Calculated properties

Crystal & Symmetry & System & Method & Remark & Result \\
\hline
RhAl (rhodium aluminide) & Pm-3m & off-center substitutional F at the Rh site & PBEsol + defect scattering theory & not checked against measurements; may not be converged with the cell's size & dρ_0/dc (c → 0) 22.7 μΩ cm per at.% \\
NbSi$_{2}$ (niobium disilicide) & P6$_{2}$22 & Si-site Ge (GeSi) & RPBE + defect scattering theory & not checked against measurements & isotropic average of the dilute-limit defect resistivity per at.% 0.928 μΩ cm per at.% \\